First-principles data

## Mg2STe (P3m1), at 1 GPa
DFT (PBEsol) results
remark: without LO-TO splitting
top optical phonon: 354 cm-1